C-doped asymmetric (10 -6 -4 1)/(8 -6 -2 -9) grain boundary (70°) in hcp Ru, lowest configuration found in the search, areal density 7.94 solute atoms/nm² by PBEsol + Landauer transport (remark: the same calculation in r2SCAN missed its lab check on pure metals' clean boundaries; the solute changed the boundary's structure) -> RA_doped − RA_clean 0.107 fΩ m², area-specific resistance 0.869 fΩ m², average reflection probability R for electrons incident from the (10 -6 -4 1) grain 55.0 %, average reflection probability R for electrons incident from the (8 -6 -2 -9) grain 60.4 %, Landauer–Büttiker conductance per unit area 0.6640 ×10¹⁵ S/m²
oxygen at the Σ3 (111) coherent twin boundary with a [1-10] tilt axis in fcc copper, interstitial solute, areal density 1.51 nm⁻² by r²SCAN + Landauer transport (remark: this method missed its lab check on pure metals' clean boundaries; may not be converged) -> RA_doped − RA_clean 0.175 fΩ m², area-specific resistance 0.201 fΩ m², 1 − T̄ (T̄ = mean electron transmission probability) 18.3 %, Landauer–Büttiker conductance per unit area 0.9111 ×10¹⁵ S/m²
H at the Σ5 (310)[001] symmetric tilt grain boundary in bcc Mo, interstitial, 3.19 solute atoms per nm² by r²SCAN + Landauer transport (remark: this method missed its lab check on pure metals' clean boundaries) -> RA_doped − RA_clean 0.058 fΩ m², area-specific resistance 0.724 fΩ m², 1 − T̄ (T̄ = mean electron transmission probability) 47.1 %, Landauer–Büttiker conductance per unit area 0.6496 ×10¹⁵ S/m²
interstitial C at the Σ5 (210)[001] symmetric tilt grain boundary in CsCl-type NiAl, 1.36 solute atoms per nm² by PBEsol + Landauer transport (remark: the same calculation in r2SCAN missed its lab check on pure metals' clean boundaries; may not be converged) -> RA_doped − RA_clean -0.047 fΩ m², area-specific resistance 0.736 fΩ m², 1 − T̄ (T̄ = mean electron transmission probability) 42.9 %, Landauer–Büttiker conductance per unit area 0.5835 ×10¹⁵ S/m²